Computed values

DFT (r2SCAN) gives β-hafnium nitride iodide a reciprocal of the direction-averaged inverse hole effective mass of 0.543 m_0.
LDA (VWN) predicts that Bi2MnSe2Te2 in R-3m (remark: doubtful: the gap is so narrow that the bands may be inverted) has a reciprocal of the direction-averaged inverse hole effective mass of 0.222 m_0.
DFT (PBEsol) gives Al4As3Sb in Pmm2 (remark: doubtful) a reciprocal of the direction-averaged inverse hole effective mass of 0.358 m_0.
DFT (LDA) predicts that a 2D slab of Ni2Cl3Br in C2/m (layer count 2) has a reciprocal of the direction-averaged inverse hole effective mass of 0.849 m_0 and a maximum local spin moment of 1.376 Bohr magnetons.